DFT results

When the aqueous-phase reaction between SiH(OH)(CH₃)(SiH₃) and H₂O forming Si(OH)₂(CH₃)(SiH₃) and H₂ (purely implicit solvation in pure water, undissociated molecules at 1 M) is calculated with DLPNO-CCSD(T)/CBS//B3LYP-D4 plus ωB97M-V/SMD solvation (remark: checked against only a few measurements), the Gibbs free energy of reaction at 25 °C is -82.0 kJ/mol.
When a hydrogen interstitial (Hᵢ) in low quartz (silica) (total spin moment of 0 μB in the +1 charge state and 1 μB in the 0 charge state) is calculated with DD-r2SCAN + one-dimensional multiphonon theory with HSE06 coupling (remark: one charge is never the lowest (negative U); one vibration describes it poorly; from an extrapolated curve; other routes probably dominate; such values missed their lab check badly, and real capture can be far faster), the electron trapping cross-section at 300 K, direct multiphonon mechanism, trap charge +1 before capture is 4.6e-15 cm².
When an O atom (of a hydroxyl; neighbours In at 2.14 Å (which has 6 O), In at 2.34 Å (6 O), In at 2.43 Å (5 O); H at 0.969 Å; 0.97 Å from the defect) at interstitial H (charge +1; as a hydroxyl; nearest metals In at 2.5 Å, In at 2.8 Å, In at 2.9 Å, In at 3.1 Å and In at 3.1 Å) in amorphous In-Ga-Zn-O (In:Ga:Zn = 3:1:1) is calculated with r2SCAN with half a core hole (remark: such values missed their lab check; a learned potential made the glass), the O K-edge absorption onset shift relative to the same atom without the defect is 2.41 eV and the O K-edge absorption centroid shift relative to the same atom without the defect is 1.47 eV.
When palladium replacing tungsten (Pd_{W}) in 2H-tungsten disulfide [P6₃/mmc, hexagonal] is calculated with hybrid DFT (HSE06) (remark: unreliable, as a larger cell changes the relaxation energy greatly), the mean phonon energy of the q → q − 1 electron-capture transition with q = 0 is 23 meV.
We ran r2SCAN+rVV10 on 12.5 cat.% La + 6.25 cat.% Ti co-doped tetragonal HfO₂ (P42/nmc) with compensating O vacancies on 3.12% of O sites (fully relaxed, single Hf₂₆La₄Ti₂O₆₂ SQS) (remark: the tetragonal cell is distorted, and is tetragonal only on average) and found that its CN_eff(O) is 3.2 and its mean O bond length is 2.136 Å.
When the oxidative reaction between the HO₂⁻ ion and the Si–H bond of Si(SiH₃)(SnH₃)(OH)–H (model cluster for SiGeSn) in aqueous medium (with 3 extra water molecules treated explicitly, 1 mol L⁻¹ etchant, oxidation via a multistep mechanism) is calculated with ωB97M-V/C-PCM//B3LYP-D4 (remark: this method missed its lab check; probably too high, as this functional overestimates saddles with a long O-O bond), the free energy of activation ΔG_act (25 °C, max. rise from reactants or any prior minimum) is 76.9 kJ/mol and the log10 of the per-bond transition state theory rate in s⁻¹ at 25 °C in 1 M etchant is -0.7.
When the transition state of the gas-phase reaction HfCpCl3 + Si(NH2)4 → Hf(NH2)Cl3 + Si(NH2)3(cyclo[CHCHCHCHCH]) (singlet path, step 1 of 2; second reactant: a molecular model of an amino group; surface modeled: silicon nitride) is calculated with ωB97X-D3(BJ) (remark: another of the model's groups binds in the highest saddle, which may lie too low), the Si–C distance (bond formed in the reaction) is 2.38 Å and the Si-C MBO (bond formed on reaction) is 0.38.
When Bi2Nb3S6 [P63/mcm] (r2SCAN structure) is calculated with PBEsol + Boltzmann transport with a constant relaxation time (remark: the same calculation in r2SCAN missed its lab check on Hall coefficients for a constant mean free path), the ordinary RH (B ∥ a, B → 0, 295 K) is 11.2 ×10⁻¹⁰ m³/C, the normal Hall coefficient at 295 K in a weak magnetic field parallel to c (negative for n-type conduction) is 42.4 ×10⁻¹⁰ m³/C and the ordinary Hall coefficient R0 in the weak-field limit at 295 K, averaged over directions (negative for electron-like carriers) is 21.6 ×10⁻¹⁰ m³/C.
When the 180° domain wall on (11-20) in wurtzite AlN (the armchair inversion boundary) is calculated with r2SCAN+rVV10 (remark: not checked against measurements; small changes of the gap are unreliable), the computed bandgap (of a single domain, on the supercell's k-mesh) is 4.89 eV, the computed bandgap (with the walls, on the supercell's k-mesh) is 4.76 eV, the VBM energy measured from the VBM of a single domain is 0.11 eV and the CBO relative to a single domain is -0.02 eV.
We ran LDA on r2SCAN geometries on glide on (111) with slip vector 1/6[112̄] in ZnTe (zinc telluride) [F4̄3m, cubic] (glide set) (remark: not checked against measurements) and found that its unstable stacking energy, atoms relaxed only perpendicular to the fault plane is 720 mJ/m² and its generalized stacking fault energy (GSFE) at the end of the slip path, relaxed only normal to the fault plane is 26.6 mJ/m².
We ran r2SCAN+rVV10 on the band of the bend of SiH bonded to three Si (4 modes per cell) at the reacting site before the step SiH2Cl2(g) → SiH2Cl* + Cl* (at two bonded surface atoms (bare Si and bare Si)) on Si(110) covered with hydrogen except at the reacting site (1.3 nm² surface cell) (remark: not checked against measurements; this method's intensities are noisy on Si and Ge, and weak ones by twofold or more) and found that its IR intensity per cell with the field normal to the surface is 1.6 km/mol.
When the reaction H2O(g) → O(surface) + H2(g) on O-adsorbed Cu(100) (θ = 1.0 O/nm², initially adsorbate-free surface) (1.01 nm² supercell) is calculated with rev-vdW-DF2//r2SCAN+rVV10 (remark: r2SCAN+rVV10 missed its lab check), the average reaction energy from zero to this coverage is 0.42 eV.
We ran r2SCAN+rVV10 on benzaldehyde adsorbed on bare Cu2O(111) (coverage 0.81 per nm², intact) and found that its shortest adsorbate–surface C–Cu distance is 2.14 Å, its shortest adsorbate–surface O–Cu distance is 1.89 Å, its maximum adsorption-induced C–O bond length change is 0.049 Å, its largest change in carbon-carbon bond length on adsorption is -0.030 Å and its maximum adsorption-induced C–H bond length change is -0.014 Å.
When a surface Mo atom (bonded to 10 Mo, and to Mo of the adsorbate; level with the adsorbate-free surface's top heavy atom) beside reacted Mo(NtBu)2(NMe2)2 (split into C10H24MoN3 (on Mo) and C2H6N (on Mo)) on pristine molybdenum (110) substrate (coverage 0.65 × 10¹⁴ cm⁻²) is calculated with r2SCAN+rVV10 (remark: other products may be lower), the shortest Mo–Mo bond length is 2.66 Å, the d_max(Mo–Mo) is 3.26 Å and the Mo–Mo(adsorbate) bond length is 2.51 Å.
We ran RPBE//rev-vdW-DF2 on an adlayer of atomic Br on Si-terminated Mo3Si(110) (1.35 nm² cell) (remark: not checked against measurements; the surface itself rearranges) and found that its average formation energy per adsorbate with respect to Br₂ gas, 10.3 adsorbates/nm² is -0.67 eV.
We ran rev-vdW-DF2 with HSE06 band edges on iridium replacing boron (Ir_{B}) in hexagonal boron nitride (Δμi = 0 for all elements, relative to the elemental phases) (remark: not converged with the cell's size; not checked against measurements) and found that its defect formation enthalpy with the Fermi energy at midgap is 8.29 eV and its energetically most favorable charge state, Fermi level halfway between VBM and CBM is 0.00 e.
We ran G₀W₀@r2SCAN + r2SCAN+rVV10 relaxation energies on a nickel interstitial (Niᵢ) in AlSb (aluminum antimonide) [F4̄3m, cubic] (remark: a lower state may be missing; spin-orbit coupling matters here, and is left out; less sure for a partly filled d or f shell; not converged with the cell's size; not checked against measurements) and found that its charge-state transition level (+/0) referenced to the VBM is 0.31 eV.
We ran r2SCAN+rVV10 on the reaction Si-O + H2O → Si-OH + H-O of one molecule with one Si-O bond in organosilicate glass (SiCOH) with one methyl group to three Si (modelled as Si30C10O55H30) (lowest found in a search over such bonds) (remark: this method missed its lab check on reaction energies; the glass is a bond-switching model) and found that its energy of the product minus that of the free molecule plus the empty glass is -0.76 eV.
We ran DFT (r2SCAN) on V_O defect in amorphous In-Ga oxide, In/Ga = 1/5 (arithmetic mean over O sites with 2-fold coordination by Ga) (remark: a learned potential made the glass; not checked against measurements) and found that its relative site energy versus the average O site (q = +2) is -0.37 eV.
When a C atom (bonded to 3 Si at 1.81 to 1.85 Å; 1.6 Å from the defect's centre; 0.9 Å into the 4H-SiC from the interface at the C face (000-1) of 4H-SiC) at interstitial H (charge -1; 0.7 Å into the amorphous SiO2 from the interface at the C face (000-1) of 4H-SiC) in a stack of 4H-SiC with a nitrided SiO₂ dielectric on its polar faces is calculated with HSE06 ΔSCF (remark: atoms' shifts narrowly missed their lab check; one small model of the interface; the H stays a proton, with its electrons on the stack's own atoms), the C 1s core-level shift relative to the mean binding energy inside defect-free 4H-SiC is -1.40 eV.
When the gas-phase reaction Ag(iPr-amd) + H2O → Ag(OH) + HiPr-amd (iPr-amd: N,N'-diisopropylacetamidinato) is calculated with transition-state theory on ωB97M(2)//PBE0-D3(BJ) (remark: not checked against measurements; the saddle lies below the separated products; the reactants first form a complex; the barrier from the reactants' complex may be much higher), the log10 k_eff (s⁻¹) per molecule at 100 Pa co-reactant pressure and 200 °C is 1.5, the log10 k_eff (s⁻¹) per molecule at 100 Pa co-reactant pressure and 300 °C is 2.6 and the log10 k_eff (s⁻¹) per molecule at 100 Pa co-reactant pressure and 400 °C is 3.4.
We ran HSE06 on r2SCAN geometries on an O atom (bonded to 1 In, 1 Ga and 1 Zn; to 1 In and 2 Ga without the defect; 2.25 Å from the defect) at an O vacancy (charge +2; the missing O was bonded to 1 Ga and 2 Zn; nearest metals Zn at 2.3 Å, Ga at 2.3 Å, Ga at 3.0 Å, Zn at 3.2 Å and Ga at 3.8 Å) in reduced-density amorphous InGaZnO₄ (ρ = 5.53 g cm⁻³) (remark: such values missed their lab check; a learned potential made the glass; includes a lasting rearrangement of the glass) and found that its ¹⁷O quadrupolar coupling constant C_Q is 5.59 MHz.
We ran ωB97M-V/SMD//B3LYP-D4 on the Si–Br bond-breaking reaction in water between HF and the SiH₂(SiH₃)–Br cluster model of halogen-etched Si (with 3 extra explicit water molecules and 1 M etchant, via an associative route) (remark: this method missed its lab check; rough, as its top isn't a saddle) and found that its free energy of activation ΔG_act (25 °C, max. rise from reactants or any prior minimum) is 30.4 kJ/mol and its log10 of the per-bond transition state theory rate in s⁻¹ at 25 °C in 1 M etchant is 7.5.
We ran PBEsol (partly with r2SCAN force constants) + T-matrix and Boltzmann transport on nickel replacing carbon (Ni_{C}) in 3C-silicon carbide [F4̄3m, cubic] (charge state +2, off-site Ni (interstitial–vacancy-like), free-carrier scattering neglected, defect concentration 1×10²⁰ cm⁻³) (remark: the same calculation in r2SCAN missed its lab check on dopants that give free carriers; the defect's scattering is probably a little low; may not be converged in the phonon mesh; from a small supercell, whose images affect the defect strongly) and found that its loss of lattice thermal conductivity (LTC) at 300 K is 67 % and its increase in inverse thermal conductivity at 300 K is 4.3 m K/kW.
When wurtzite AlN co-doped with Mg (16.7% of cation sites) and Hf (16.7% of cation sites) ((0001) film, +1% epitaxial strain, one Al₃₂Mg₈Hf₈N₄₈ SQS supercell) is calculated with DFT (PBEsol) (remark: the same calculation in r2SCAN+rVV10 missed its lab check), the electromechanical coupling coefficient k_t² is 26.9 %.
We ran DFT (r2SCAN) on Si substituting for Co at the coincidence interface of Si-terminated CoSi2(111) with Si-terminated 3C-SiC(111) (1.10 nm² per antisite atom, 9:13 surface unit cells, rotation angle 13.9°, misfit strains of 1.5% and 1.5% taken up by SiC) (remark: not checked against measurements; an idealized interface, with no sites tried inside the SiC) and found that its segregation energy at the most stable site, relative to a substitutional site in bulk CoSi₂ (negative = favorable segregation) is -0.13 eV.
We ran harmonic transition-state theory on r2SCAN+rVV10//rev-vdW-DF2 on the decomposition of surface-bound H₂ to 2 surface-bound hydrogen atoms on the Co(0001) facet (remark: the same calculation in rev-vdW-DF2 missed its lab check on barriers; a stray imaginary mode, so a lower structure may lie near; it probably has a faster way to split; DFT didn't follow the whole path) and found that its 200 °C forward rate constant, log10(k/s⁻¹) is 11.3, its 300 °C forward rate constant, log10(k/s⁻¹) is 11.9, its 400 °C forward rate constant, log10(k/s⁻¹) is 12.3, its log10 of the reverse reaction rate per site in s⁻¹ at unit coverages and 300 °C is 4.5 and its log10 of the fraction of gas-phase collisions with the surface that lead to reaction at 300 °C is -0.2.
We ran r2SCAN with HSE06 band edges on a molybdenum interstitial (Moᵢ) in anatase titanium dioxide [I4₁/amd, tetragonal] (remark: a lower state may be missing; an unsure finite-size correction; such peaks were too low in GaN) and found that its Eem (radiative h⁺ capture, initial charge +5) is 1.08 eV.
When Ni(CH₃CH(CH₃)NCHCHNC(CH₃)CH₃)/NiAl(110) (Al/Ni termination) is calculated with optB88-vdW//rev-vdW-DF2 (remark: the same calculation in rev-vdW-DF2 missed its lab check), the ΔEf [Ni(s), CH₄(g), NH₃(g), H₂(g) reference] is 7.01 eV.
When a pair of neutral Au and Tl atoms in vacuum (lowest-energy state found, zero impact parameter, as a function of c.m. collision energy) is calculated with scalar-relativistic PBE0 (remark: not checked against measurements), the minimum interatomic separation R_min in a collision at 300 eV is 1.060 Å, the minimum interatomic separation R_min in a collision at 1000 eV is 0.803 Å and the minimum interatomic separation R_min in a collision at 3000 eV is 0.602 Å.
When an O atom (of a hydroxyl; neighbours Ga at 1.90 Å (which has 4 O), Zn at 1.99 Å (4 O); H at 0.966 Å; 0.97 Å from the defect) at interstitial H (charge +1; as a hydroxyl; nearest metals Ga at 2.4 Å, Zn at 2.5 Å, Zn at 2.6 Å, Zn at 3.1 Å and Ga at 3.2 Å) in amorphous In-Ga-Zn-O (In:Ga:Zn = 5:1:3) is calculated with LAK with a full core hole on r2SCAN geometries (remark: such values missed their lab check; a learned potential made the glass; includes a lasting rearrangement of the glass), the O K-edge absorption onset shift relative to the same atom without the defect is 1.47 eV and the O K-edge absorption centroid shift relative to the same atom without the defect is 0.84 eV.
When RuOF₂(ads) on Ru(0001) is calculated with detailed balance with unit sticking on rev-vdW-DF2 (remark: this method missed its lab check on binding energies; some starts fell apart, so it may be short-lived), the common logarithm of the desorption rate coefficient k_des in s⁻¹ at 200 °C is -26.4, the common logarithm of the desorption rate coefficient k_des in s⁻¹ at 300 °C is -18.7 and the common logarithm of the desorption rate coefficient k_des in s⁻¹ at 400 °C is -13.4.